Simulation summary

formula & symmetry & functional & remark & result \\
\hline
W2Al & I4/mcm & PET-OMat-S (machine-learned potential) & - & isotropic shear modulus μ (Hill approximation) 91.61 GPa; Young's modulus (Voigt–Reuss–Hill average) 241.2 GPa; elastic tensor component C11 311.3 GPa; elastic tensor component C12 211.2 GPa; elastic tensor component C13 139.5 GPa; elastic tensor component C33 367.3 GPa \\
InAlAsSb & R3m, rhombohedral & r²SCAN+SOC & doubtful: it includes the strain energy of another functional's geometry & E_f -0.3 eV atom⁻¹ \\